compound, space group, theory, result
monoclinic Np4CdO12, "C2/m, monoclinic", r2SCAN+U, computed minimum direct energy gap 1.47 eV; computed energy gap including spin-orbit interaction 0.96 eV
tetragonal InMgSr6, "I4/mmm, tetragonal", r2SCAN, ΔHf -0.15 eV/atom
triclinic Ag2Cu2Pd5, "P-1, triclinic", r2SCAN, ε2^inter(3 eV) 10; ε2^inter(5 eV) 5.3
tetragonal Ir2ZrMg, "P4/mmm, tetragonal", r2SCAN, L* 80; CIE 1976 a* coordinate -1; CIELAB b* 9; chroma C* 9